DFT results

gaseous IrFCl2⁺, cation of: dichlorofluoroiridium
functional: ωB97M-V//ωB97X-D3(BJ)
remark: a ground state's spin is unsure
ground state multiplicity M: 2

surface-fluorinated monoclinic ZrO2(-111) (F coverage: 18.0 atoms/nm²), reaction Zr(CH3)* + 3 F* → Zr vacancy + ZrF3(CH3)(g) at a top Zr atom (originally bonded to already come out onto the surface, 6.4 Å from its site, and has 6 F), restructured surface, 1.33 nm² supercell
functional: RPBE//r²SCAN+rVV10
remark: not checked against measurements; includes a rearrangement of the surface; the surface has many rebuilt forms, and lower ones may exist; the surface is metastable, as it has a lower form
desorption energy (E_des) of the etch product: -1.16 eV